formula & symmetry & case & method & remark & density of states within about 0.2 eV of the Fermi level [states/eV per atom] \\
\hline
La3Ir2PtSn3 & P-62m & (10-10) surface, 6.5 Å film & HSE12s & - & 0.501 \\
triclinic Al3Ag7 & P-1 & - & GGA-PBEsol & doubtful & 0.237 \\
tetragonal AgY5 & P4/mmm & (110) surface plane, 10.0 Å thick layer & r²SCAN+D3(BJ)+SOC & - & 1.674 \\
monoclinic ZrSc5P6 & C2/m & (010) surface plane, 16.7 Å thick layer & GGA-PBEsol & - & 0.237 \\